Simulation summary

With transition-state theory on r2SCAN+rVV10 (no better than guessing on published processes), we obtain for the initial uptake of Hf(NO3)4 after the inhibitor acetic acid (100 Pa; a layer with a one-molecule gap in each cell wherever it stays) on clean W(110) vs. amorphous SiO2 with 4.1 OH/nm² (under 10 Pa of precursor) (remark: this method missed its lab check on sticking probabilities; first steps on ideal surfaces, not a film's selectivity; one patch of a glass that a learned potential made; the slab has a lower form; this approach missed its lab check on selectivity; uptake on W(110) is rough) a log10(R_W(110)/R_SiO2) for uptake at 250 °C of 1.4. Calculations on Al(CH3)3Cl adsorbed on Ru(0001) with RPBE//rev-vdW-DF2 (remark: the same calculation in rev-vdW-DF2 missed its lab check; a bond is so stretched that an adsorbate may be little more than its pieces; some starts fell apart, so it may be short-lived) yield a formation energy (reference phases: Al(s), CH4(g), HCl(g), H2(g)) of 0.23 eV. Calculations on the gas-phase electron-impact dissociative ionization e + C6F14 → CF3CF2CF2CF2CF2CF2⁺ + F + 2e (parent molecule: perfluorohexane) with r2SCAN-D4//ωB97X-D3(BJ) yield a 0 K thermochemical threshold energy of 14.04 eV. Calculations on the surface reaction SiH(CH3)3_ads → SiH(CH3)2_ads + CH3_ads over Co(0001) with optB88-vdW//rev-vdW-DF2 (remark: the same calculation in rev-vdW-DF2 missed its lab check; it probably has a faster way to split) yield an intrinsic activation energy of the surface step, from the adsorbed reactant of 1.47 eV and an ETS relative to the gas-phase reactant of 0.96 eV. Calculations on H at the Σ11 (113)[1-10] STGB of Al (fcc) (at interstitial sites, 2.52 atoms nm⁻² of solute) with PBEsol + Landauer transport (remark: the same calculation in r2SCAN missed its lab check on pure metals' clean boundaries; may not be converged) yield a ΔRA relative to the clean boundary of 0.030 fΩ m², a resistance-area product of 0.319 fΩ m², a mean probability of electron backscattering at the interface of 32.6 % and an area-normalised Landauer conductance, G/A of 1.022 ×10¹⁵ S/m². With LAK + Boltzmann transport with a constant mean free path, we obtain for LiCaGe2 (Pnma, orthorhombic) (r²SCAN meta-GGA geometry, axes labelled c, a, b from longest to shortest) (remark: the same calculation in r2SCAN missed its lab check; so anisotropic that a polycrystal's value can lie far from the mean) an apparent charge-carrier density from the modulus of the mean Hall constant at 295 K of 0.822 ×10²² cm⁻³ and a Hall mobility at 295 K divided by the mean free path in nm of 2.58 cm²/(V s). With PBEsol, we obtain for α-PbO2-type TiO2 co-doped with 2 P on Ti sites and 2 N on O sites in 8 formula units (fully optimized lattice, most stable atomic arrangement found) (remark: the same calculation in r2SCAN+rVV10 missed its lab check; the rutile cell is partly reconstructed; the α-PbO2-type cell is probably only metastable; these methods wrongly put other TiO2 phases below rutile; the α-PbO2-type cell's phonons weren't tested) an energy difference ΔE relative to the rutile structure of 31.0 meV per formula unit. With r2SCAN+rVV10, we obtain for a ferroelectric Pca2_1 Hf0.5Zr0.5O2(001) film sandwiched between O-terminated RuO2(100) electrodes under short-circuit conditions (8 cation planes thick, ordered alloy, rutile RuO2 strained to fit the film, abrupt single-domain model, polarization counted from cubic fluorite, polarized from bottom to top, with one O moved from the film's outermost layer into the electrode at the top interface, one per 79 Å², neutral cell, planes counted from the interface that the polarization points away from) (remark: not checked against measurements; the moved atom left the layer that it was put in; the defect is spread over several sites; the film became distorted at an interface) an energy shift of the bands in cation layer 7 upon defect formation (EF set to zero) of -0.27 eV and an energy shift of the bands in cation layer 8 upon defect formation (EF set to zero) of -0.26 eV. With HSE06 on r2SCAN geometries, we obtain for a Ga atom (neighbours O at 1.83, 1.85 and 1.87 Å; nearest metal Zn at 3.01 Å; 1.8 Å from the defect) with the most spin in its sphere at an O vacancy (charge +1; the missing O was bonded to 1 Ga and 3 Zn; nearest metals Zn at 1.8 Å, Ga at 1.8 Å, Zn at 2.4 Å, Zn at 2.7 Å and Zn at 3.3 Å) in a-InGaZnO (In:Ga:Zn = 1:3:6) (remark: a learned potential made the glass; this form is never the stable one in HSE06) a spin-up minus spin-down s-electron count in the atomic PAW sphere of 0.077 electrons, an on-site p spin magnetisation within the PAW radius of 0.099 electrons and a local d spin magnetization in the PAW sphere of 0.009 electrons. Calculations on indium arsenide (F-43m, cubic) (tensile axis ∥ [110], all other σij = 0) with RPBE (remark: the same calculation in r2SCAN missed its lab check) yield a theoretical tensile strength, taken at the first true-stress peak of 7.87 GPa. Calculations on Si(CH3)3–OSiH3 + NH2O⁻(aq) (Si–O cleavage, low-k SiCOH cluster model) (with 3 extra explicit water molecules and 1 M etchant, via an associative route) with ωB97M-V/C-PCM//B3LYP-D4 (remark: this method missed its lab check; the change with temperature is unreliable) yield a log10 of the pseudo-first-order Eyring rate constant per bond in s⁻¹ at 80 °C and 1 mol/L etchant of 3.5. Calculations on the gas-phase dissociative ionization e⁻ + SnMeI → SnI + CH3⁺ + 2 e⁻ with r2SCAN-D4//ωB97X-D3(BJ) (remark: not checked against measurements) yield a 0 K thermochemical threshold energy of 12.24 eV.